Simulation summary

DFT (LDA) predicts that Y₃₁NbAg₃₂ in Im3̄m has a mass density of 7.44 g cm⁻³, a formation energy with respect to competing phases of 31 meV atom⁻¹ and a total DOS at the Fermi energy of 0.61 per eV per atom.
r2SCAN+rVV10 predicts that cinnabar (HgS) has a mass density of 8.11 g cm⁻³, a formation energy with respect to competing phases of -158 meV atom⁻¹ and a cohesive energy (E_coh) of 2.15 eV per atom. When HgS (P3221) is measured, the density is 8.1 g/cm³ (cinnabar). When HgS (phase not stated) is measured, the cohesive energy is 398.3 kJ/mol, or 2.064 eV per atom (enthalpy of atomisation at 298.15 K).
r2SCAN+rVV10 gives ordered ZnTe₀.₅S₀.₅ in P3m1 a mass density of 5.10 g cm⁻³, a formation energy with respect to competing phases of 87 meV atom⁻¹ and a cohesive energy (E_coh) of 2.90 eV per atom.
DFT-r2SCAN gives Mn₃Co₄Ge in R3̄m a mass density of 8.55 g cm⁻³, a formation energy with respect to competing phases of 31 meV atom⁻¹, a cohesive energy (E_coh) of 4.26 eV per atom and a total DOS at the Fermi energy of 0.55 per eV per atom.
r2SCAN+rVV10 predicts that Li₄GeS₄ in Pnma has a mass density of 2.30 g cm⁻³, a formation energy with respect to competing phases of -22 meV atom⁻¹ and a cohesive energy (E_coh) of 3.75 eV per atom. Experiment gives it a density of 2.248 g/cm³ (orthorhombic, X-ray density).
r2SCAN+rVV10 predicts that ordered CdTe₀.₂₅Se₀.₇₅ in I4̄2m has a mass density of 5.66 g cm⁻³, a formation energy with respect to competing phases of 8 meV atom⁻¹ and a cohesive energy (E_coh) of 2.66 eV per atom.
DFT-r2SCAN predicts that SrPdSn₃ in I4mm has a mass density of 6.94 g cm⁻³, a formation energy with respect to competing phases of -16 meV atom⁻¹, a cohesive energy (E_coh) of 3.70 eV per atom and a total DOS at the Fermi energy of 0.36 per eV per atom.
DFT-r2SCAN gives KSnAs in P6₃mc a mass density of 4.07 g cm⁻³, a formation energy with respect to competing phases of -38 meV atom⁻¹ and a cohesive energy (E_coh) of 2.83 eV per atom.